Calculated properties

Formula & System & Theory & Remark & Quadrupole coupling C_Q of ⁶⁷Zn [MHz] \\
\hline
amorphous InGaZnO$_{4}$ cooled from the melt at 3 K/ps & Zn atom (bonded to 4 O at 1.93 to 2.03 Å), undefected host, quenched structure no. 2 & r2SCAN with semicore states & such values missed their lab check; a learned potential made the glass & 15.1 \\